Q: What does transition-state theory on HSE06-D3(BJ)//r²SCAN+rVV10 give for the ligand transfer F* + SiCl2(CH3)2 → Cl* + SiFCl(CH3)2, which hands Cl to a top Hf atom (originally bonded to 5 F and 3 O) on fluorinated (-111) facet of m-HfO2 carrying 18.3 F per square nanometre (lateral cell area of 1.31 nm²) (remark: r2SCAN+rVV10 missed its lab check on barriers; a lower path may exist; the starting site has a lower form; the surface is metastable, as it has a lower form)?
A: The log10 of the rate of crossing the barrier in s⁻¹ (from the gas at 1 Torr, per free site, 150 °C) is -9.4, the log10 of the rate of crossing the barrier in s⁻¹ (from the gas at 1 Torr, per free site, 250 °C) is -7.6, the log10 of the rate of crossing the barrier in s⁻¹ (from the gas at 1 Torr, per free site, 350 °C) is -6.3, the log10 of the rate constant of crossing the barrier in s⁻¹ (from the adsorbed state, 150 °C) is -5.3, the log10 of the rate constant of crossing the barrier in s⁻¹ (from the adsorbed state, 250 °C) is -2.1 and the log10 of the rate constant of crossing the barrier in s⁻¹ (from the adsorbed state, 350 °C) is 0.1.

Task: estimate the rev-vdW-DF2 result for Al2 cluster adsorbed on clean InP(110) (lowest-energy structure found, unreacted with the surface) (remark: the same calculation in r2SCAN+rVV10 missed its lab check; the flat form isn't level).
Answer: energy per atom relative to the bulk metal 0.80 eV and binding energy per atom against free atoms (positive if bound) 2.55 eV

Task: estimate the r²SCAN result for a Ga atom (neighbours O at 1.85, 1.87 and 1.92 Å; H at 1.60 Å; nearest metal Ga at 2.97 Å; 1.6 Å from the defect) at interstitial H (charge -1; as H on metal; nearest metals Ga at 1.6 Å, Zn at 2.0 Å, Ga at 2.8 Å, In at 3.0 Å and Ga at 3.3 Å) in amorphous InGaZnO4 (remark: such values missed their lab check; a learned potential made the glass; usually not the lowest form at this charge; includes a lasting rearrangement of the glass).
Answer: quadrupole coupling C_Q of ⁷¹Ga -18.0 MHz and field-gradient asymmetry η 0.63

Task: estimate the LAK on r²SCAN geometries result for an O atom (neighbours Ga at 1.79 Å (which has 3 O), Zn at 1.91 Å (4 O), Zn at 2.07 Å (4 O); 1.72 Å from the defect) at an O vacancy holding one H (charge 0; as H on metal; the missing O was bonded to 2 Ga and 1 Zn; nearest metals Zn at 1.6 Å, Ga at 1.9 Å, Ga at 2.2 Å, Zn at 3.3 Å and Zn at 3.6 Å) in amorphous ternary oxide containing gallium and zinc in a mole ratio of 2 to 1 (remark: not checked against measurements; a learned potential made the glass; this form is never the stable one in HSE06).
Answer: isotropic ¹⁷O hyperfine coupling -34.9 MHz, principal ¹⁷O hyperfine value (smallest in size) -15.9 MHz, principal ¹⁷O hyperfine value (middle in size) -16.7 MHz and principal ¹⁷O hyperfine value (largest in size) -72.2 MHz